First-principles data

1. Y2CuGe6 (Amm2), r2SCAN structure, axes b < a < c: r2SCAN + SOC + Boltzmann transport with a constant mean free path (remark: the same calculation in r2SCAN missed its lab check) apparent carrier conc. n_Hall at 295 K (from magnitude of avg. RH) 0.753 ×10²² cm⁻³, Hall mobility per nm of mean free path at 295 K 3.35 cm2/V·s
2. amorphous CaMgSi2O6, reaction Ca-O + H2O → Ca-OH + H-O of one molecule with one Ca-O bond, at one 2.27 Å bond picked as typical, with the attacked Ca bonded to 6 O, and the leaving O to 1 Si and 2 Ca at angles of 117° and 135° to the bond, at the transition state: r2SCAN+rVV10 (remark: a learned potential made the glass; other bonds change too; the attacked bond doesn't fully break) net charge on the attacked Ca by Bader partitioning 1.60 e, AIM charge on the departing oxygen atom -1.45 e, QTAIM charge of the molecule's O atom -1.38 e, Bader effective charge of the H atom that undergoes transfer 0.62 e
3. amorphous mixed oxide of indium, gallium and zinc in the atomic proportions 1:1:4, Zn atom (neighbours O at 1.89, 2.01 and 2.46 Å; nearest metal Zn at 2.87 Å; 1.51 Å from the defect) with the most spin in its sphere at an O vacancy holding one H (charge 0; as H on metal; the missing O was bonded to 4 Zn; nearest metals Zn at 1.5 Å, Zn at 2.3 Å, Zn at 2.9 Å, Zn at 3.1 Å and Zn at 3.2 Å): LAK on r2SCAN geometries (remark: a learned potential made the glass; it may ionize in a larger cell; this form is never the stable one in HSE06) s-projected atomic spin population (PAW sphere) 0.130 electrons, α minus β p-electron population in the atom's PAW sphere 0.065 electrons, l = 2 spin population in the atom's PAW augmentation sphere -0.005 electrons
4. gas-phase reaction Ni(CH2CHCH2)Cp → Ni + cyclo[CH(CH2CHCH2)CHCHCHCH]: ωB97M-V//PBE0-D3(BJ) (remark: not checked against measurements; unsure, as CCSD(T) disagrees; a ground state's spin is unsure) heat of reaction, ΔH, at 298 K 315.2 kJ/mol
5. gaseous SiMeI3, name: triiodo(methyl)silane: ωB97M-V without VV10//ωB97X-D3(BJ) (remark: not checked against measurements) static electronic polarizability (αxx + αyy + αzz)/3 21.2 Å³
6. bare TiN(100), reaction [C4H10O3P]* + Ru(PhEt)(Et-chd) → [C4H10O3P]Ru(PhEt)* + Et-chd (Ru(PhEt)(Et-chd) = (1-ethyl-1,4-cyclohexadiene)(ethylbenzene)ruthenium) at a full inhibitor layer of butylphosphonic acid (bound by BuPO3H2 → PC4H10O3* + ½ H2; 5.6 per nm²), less one molecule per cell,, 1.78 nm² cell: rev-vdW-DF2//r2SCAN+rVV10 (remark: not checked against measurements; from a constrained structure, not a true saddle) energy of the transition state with respect to the separated reactants 5.56 eV
7. silanol-terminated SiO2 (α-cristobalite, (101) face) with 4.9 single ≡Si–OH sites per nm², Hf atom (in CHCl2HfO2; bonded to 2 O and 2 Cl, and to 2 O of the surface) of the adsorbed product of the step O-HfCl3* + HCOOH → O-HfCl2(O2CH)* + HCl (earlier: HfCl4 binds at O-H and loses Cl as HCl), θ = 0.61 nm⁻²: r2SCAN+rVV10 (remark: the product may have lower forms) Hf-O bond length (min) 2.19 Å, d_max(Hf–O) 2.27 Å, Hf-Cl bond length (min) 2.33 Å, d_max(Hf–Cl) 2.37 Å, length of the shortest bond from hafnium to surface oxygen 1.93 Å, d_max(Hf–O_surf) 2.36 Å
8. Y-doped wurtzite GaN with Y on 33.3% of cation sites, (0001) film, in-plane biaxial strain +3%, a single quasi-random Ga32Y16N48 configuration: GGA-PBEsol (remark: not checked against measurements) piezoelectrically stiffened longitudinal sound velocity along the c axis 6.28 km/s